Calculations on the [MoO3(C2H4NO2)]⁻ anion in water (distorted trigonal bipyramidal, singlet, ligand bound by 1 O on N and 1 carbonyl O, protonated at amide N; ligand, in any protonation state: acetohydroxamate) with B3LYP-D4/C-PCM with no outer waters yield a bond length from Mo to the ligand's O on N of 2.065 Å, a bond length from Mo to the ligand's carbonyl O of 2.270 Å and a bond length from Mo to oxo of 1.740 Å.
With B3LYP-D4/C-PCM with no outer waters, we obtain for the aqueous [MoO3(C2H3NO2)]²⁻ ion (distorted trigonal bipyramidal, singlet, ligand bound by 1 O on N and 1 carbonyl O; ligand, in any protonation state: acetohydroxamate) a bond length from Mo to the ligand's O on N of 2.025 Å, a bond length from Mo to the ligand's carbonyl O of 2.176 Å and a bond length from Mo to oxo of 1.755 Å.